We ran MACE-MPA-0 (machine-learned potential) on rhombohedral KSr2InBr6 in R3, No. 146 and found that its ΔEf is -1.92 eV atom⁻¹.

When tetragonal BaLaCoSe4 in I4mm, No. 107 is calculated with DFT-PBEsol, the ΔEf is -1.35 eV atom⁻¹.

When monoclinic HfTaSi2O7 in C2, No. 5 is calculated with DFT-HSE06, the ΔEf is -2.65 eV atom⁻¹.

We ran DFT-PBEsol on AlGaNAs in Pmc21 and found that its ΔEf is -0.47 eV atom⁻¹.

We ran DFT-r2SCAN on monoclinic GaIn3As2PSb in Pm, No. 6 and found that its ΔEf is -0.29 eV atom⁻¹.

When MoNb2N3 in Cm is calculated with RPA@r2SCAN, the ΔEf is -0.93 eV atom⁻¹.

When tetragonal WRuIr2 in I4/mmm, No. 139 is calculated with DFT-PBEsol, the ΔEf is -0.23 eV atom⁻¹.

We ran DFT-HSE06 on trigonal SnWS3Se in P3m1, No. 156 (remark: doubtful: it includes the strain energy of another functional's geometry) and found that its ΔEf is -0.31 eV atom⁻¹.

When tetragonal Fe2CuAl3 in P4/mmm, No. 123 is calculated with PET-OMat-S (machine-learned potential), the ΔEf is -0.32 eV atom⁻¹.

When Na3Ag3Sb2 in R-3m is calculated with DFT-r2SCAN, the ΔEf is -0.33 eV atom⁻¹.

We ran DFT-HSE06 on tetragonal TiCu2Al3 in P4/mmm, No. 123 and found that its ΔEf is -0.31 eV atom⁻¹.

We ran MS-B86bl on SrCa3Hg2Ge2 in P-4m2 and found that its ΔEf is -0.59 eV atom⁻¹.